DFT results

| formula | symmetry | case | method | calculated maximum gap around the Fermi energy [eV] | calculated energy gap between occupied and unoccupied states [eV] |
|---|---|---|---|---|---|
| La3YO6 (lanthanum yttrium oxide) | P3m1, No. 156 | Cl_O center (site 3 of 6), 1 in 18 | WC | 3.378 | 0.000 |